Formula & Symmetry & Functional & Remark & Result \\
\hline
Cr₂AgYO₈ & #82 & r2SCAN shifted to the HSE06 gap & - & no(589 nm) 2.76; n (E ∥ c, λ = 589 nm) 2.59 \\
NaAsP₂O₈ & #12 & r2SCAN & - & electron effective mass along b 0.60 m_0; electron effective mass along a 1.9 m_0 \\
LaCa₂SrTe₄ & #10 & r2SCAN+rVV10 & - & volume per atom 33.4 Å³/atom \\
Tl2ErInI6 & R3 & HSE06 & 4f levels left out & theoretical direct gap Eg^dir 3.27 eV; theoretical band gap in the presence of spin-orbit coupling 3.03 eV; theoretical spin-orbit-corrected direct band-gap energy 3.11 eV \\
Mo₅W₃ & #65 & r2SCAN & - & smallest molybdenum–molybdenum separation d_min 2.73 angstrom; first-neighbor distance r(W–Mo) 2.73 angstrom \\
Al₂Nb₃Ti₃ & #47 & r2SCAN & - & 3d orbital population per Ti atom (occupied states) 2.8; band center ε_3d − EF of occupied Ti states -1.32 eV; 4d orbital population per Nb atom (occupied states) 4.4; band center ε_4d − EF of occupied Nb states -1.66 eV; 3p orbital population per Al atom (occupied states) 2.5; band center ε_3p − EF of occupied Al states -2.35 eV \\
HfRhIrSn & F-43m & r2SCAN & - & first-neighbor distance r(Hf–Ir) 2.81 angstrom; first-neighbor distance r(Hf–Rh) 2.81 angstrom; first-neighbor distance r(Rh–Sn) 2.81 angstrom \\
BiBa₄AsBr₂ & #10 & r2SCAN shifted to the HSE06 gap + spin-orbit coupling & - & static refractive index n(0) 2.55; high-frequency dielectric constant 6.49; index of refraction at 589 nm 2.72; optical anisotropy Δn in the long-wavelength limit 0.062; optical anisotropy Δn (589 nm) 0.229; direct-transition absorption onset at α = 1 × 10⁴ cm⁻¹ 1.13 eV \\
Al₃PdHf₂ & #194 & r2SCAN & - & D(EF) with spin-orbit interaction 0.62 per eV per atom \\
Rh & - & r2SCAN & - & volume-normalised absorption cross-section of a small spherical particle in water over 400–700 nm 6.3 μm²/μm³; volume-normalised absorption cross-section of a small spherical particle in water over 700–1350 nm 1.4 μm²/μm³ \\
Mn₃KRb₂Br₉ & #166 & r2SCAN+U+rVV10 & - & hole effective mass in the ab plane 2.4 m_0 \\
full-Heusler Ru2CrAl & Fm-3m & r2SCAN & - & average net Bader charge per Ru atom -1.45 e; average net Bader charge per Cr atom 0.91 e; average net Bader charge per Al atom 2.00 e \\
Co₂La₆N & #12 & r2SCAN+rVV10 & - & G-modulus 6.8 GPa; modulus of elasticity 18.7 GPa; Poisson's ratio 0.38; D_calc 6.18 g/cm³; bulk modulus 23.6 GPa; universal anisotropy 13 \\
LaIrGeSi & Cmcm & r2SCAN & - & theoretical band gap in the presence of spin-orbit coupling 0.00 eV \\
SnHgAg₂Te₂S₂ & #5 & r2SCAN+rVV10 & - & second-order elastic constant C46 1.2 GPa \\
BiSn₄Pd₁₅ & #123 & r2SCAN & - & D(EF) with spin-orbit interaction 0.19 per eV per atom \\
Ni₄Sc₂YSi₄ & #71 & r2SCAN & - & E_form -0.87 eV atom⁻¹ \\
Al₁₅Fe₉O₃₂ & #5 & r2SCAN+U & - & second-order elastic constant C46 34.7 GPa \\
Bi₂BaO₄ & #12 & r2SCAN+rVV10 & - & G-modulus 18.8 GPa; modulus of elasticity 46.5 GPa; Poisson's ratio 0.24; D_calc 7.80 g/cm³; bulk modulus 24.5 GPa; universal anisotropy 1.9 \\
Bi₃LaSe₆ & #11 & r2SCAN + spin-orbit coupling & - & SOC-induced valence-band spin splitting 0.00 meV; valence-band spin-splitting coefficient α 0.00 eV Å; SOC-induced conduction-band spin splitting 0.00 meV; conduction-band spin-splitting coefficient α 0.00 eV Å \\
C₆H₁₂N₂O₅S & #2 & r2SCAN+rVV10 & - & electron effective mass for density of states calculations 3.8 m_0; electron effective density of states (Nc) at 300 K 1.9e+20 cm^-3; energy of the next conduction band above the lowest one 0.16 eV; mh 40 m_0; m*_DOS,h 17 m_0; 300 K effective density of valence-band states NV 1.8e+21 cm^-3 \\
NiLa₂P₂ & #194 & r2SCAN & - & volume-normalised absorption cross-section of a small spherical particle in water over 400–700 nm 15 μm²/μm³; volume-normalised absorption cross-section of a small spherical particle in water over 700–1350 nm 4.9 μm²/μm³ \\
In₂ZnPdBa & #129 & r2SCAN & - & imaginary part of the interband dielectric function at 3 eV 7.0; imaginary part of the interband dielectric function at 5 eV 4.6 \\
MgVRuIr & F-43m & r2SCAN & - & first-neighbor distance r(Mg–Ru) 2.62 angstrom; first-neighbor distance r(V–Ir) 2.62 angstrom; first-neighbor distance r(V–Ru) 2.62 angstrom \\
Ag₁₀LaBa & #47 & r2SCAN & - & theoretical band gap Eg 0.00 eV \\
TcRbF₅ & #15 & r2SCAN & - & electron effective mass along [001] 0.57 m_0 \\
Zn₂Ni₅Ta & #139 & r2SCAN & - & Bader volume averaged over Ta sites 12.4 Å^3; Bader volume averaged over Ni sites 11.9 Å^3; Bader volume averaged over Zn sites 11.3 Å^3 \\
KCrP2Se5S2 & C2 & r2SCAN+rVV10 & - & me* at 17° from the (100) plane normal 1.4 m_0; electron effective mass along b 1.5 m_0; me* (17° from [001]) 8.9 m_0 \\
ZnAgPdHf & #216 & r2SCAN & - & CIELAB lightness 67; color coordinate a* 16; b* (CIELAB color) -2; C* (CIELAB color) 16 \\
TiHfO₄ & #109 & r2SCAN & - & energy separation between the two highest valence bands 0.42 eV \\
C₁₂H₂₆Cl₂N₂O₂ & #2 & r2SCAN+rVV10 & - & bulk elastic modulus 16 GPa \\
La12GeSi5 & Immm & r2SCAN & - & net spin moment 0.00 μ_B/atom \\